Calculated properties

DFT-r2SCAN gives W on B's site in BN (space group F-43m) (charge +1, 2 unpaired electrons) an onsite force constant Φ_ii of the tungsten atom along any direction of 44.1 eV/Å². DFT-HSE06 predicts that Cd-site Au (AuCd) in zinc-blende cadmium telluride has a d_NN(Au–Te) at q = 0 of 2.73 angstrom, a distance of the Au atom from the lattice site, charge 0 of 0.05 angstrom, a d_NN(Au–Te) at q = -1 of 2.73 angstrom and a distance of the Au atom from the lattice site, charge -1 of 0.04 angstrom.